Simulation summary

At the DFT-PBEsol level, CoPt5Ni6 (Immm) shows a calculated band gap E_g of 0.00 eV.

At the DFT-r2SCAN level, Au2In3Pd3 (P63/mcm) shows a cell parameter a of 7.958 Å.

According to DFT-r2SCAN, Y5Ta2O12 (C2/m) has an enthalpy of formation of -3.68 eV atom⁻¹.

At the MS2 level, TlInSb4 (P6/mmm) (remark: doubtful) shows a density of states within about 0.4 eV of the Fermi energy of 0.459 states/eV per atom.

At the DFT-HSE06 level, a (100)-oriented AuFrSe surface (Cmcm) (7.3 Å film) shows a surface energy σ of 0.12 J m-2.

According to DFT-HSE06, a (100)-oriented EuLiO2 surface (Pnma) (11.3 Å film) has an ionization potential (IP) of 6.18 eV.

According to TPSS, Br5RbSTaTl (Imm2) (remark: doubtful: it includes the strain energy of another functional's geometry) has a formation energy referenced to the I4mm phases of Tl2TaSBr5 and Rb2TaSBr5 of 2.139 meV/atom.

According to DFT-HSE06, BaBi2Mg2 (Fmmm) has a calculated band gap E_g of 0.59 eV.

According to DFT-r2SCAN, ordered W0.25Mo0.75 (P2/m) has a cell parameter a of 2.738 Å, a unit-cell parameter b of 4.456 Å and a length of lattice vector c of 5.230 Å.

At the DFT-HSE06 level, a neutral vacancy on the O sublattice (V_O) (next to 1 Sb) in Ba4NiO8Sb (Cmmm) (28-atom cell) (remark: doubtful: the moment doesn't fit the electron count, so bands are partly filled on this k-mesh) shows a calculated largest energy gap near the Fermi level of 1.624 eV, a calculated energy of the lowest unoccupied state relative to the highest occupied state of 0.000 eV, a total spin magnetic moment of the cell of 3.5 μB and a largest local spin magnetic moment μ_spin of 1.611 μB.

At the WC level, Ag2GeMnS4 (I-4) shows a largest local spin magnetic moment μ_spin of 4.272 μB.

According to DFT-PBEsol, Fe13Ge3 (Pm-3m) has a density of states within about 0.4 eV of the Fermi energy of 0.974 states/eV per atom, a spin polarization ratio near the Fermi energy of -1.04 % and a largest local spin magnetic moment μ_spin of 2.477 μB.

At the rVV10 level, SnGeSb4Te8 (Pm) shows a cell parameter a of 7.604 Å, a unit-cell parameter b of 4.393 Å, a length of lattice vector c of 14.31 Å, a mass density of 5.996 g/cm3, an average distance from each atom to its closest neighbor of 3.034 Å and a conventional unit cell angle β of 100.2 °.

At the MS1 level, C3Si2Ta (I-4m2) shows a density of states within about 0.2 eV of the Fermi energy of 0.355 states/eV per atom.

According to DFT-r2SCAN, a neutral Bi vacancy in Ga2PBi (I-42d) (32-atom cell, from the pure elements) has an E_form of 2.61 eV.

According to DFT (LDA), the (110) surface of RbKBrI (P4/mmm) (10.4 Å film) (remark: doubtful: it includes the strain energy of another functional's geometry) has a surface energy σ of 0.15 J m-2.